{"compound": "NiAuSn8Sb10", "space_group": "Cmmm", "method": "r²SCAN", "mean distance from Ni to its 6 nearest neighbours [Å]": 2.859}
{"compound": "Ni5Ru3Si12", "space_group": "C222", "method": "r²SCAN", "mean distance from Ni to its 6 nearest neighbours [Å]": 2.387}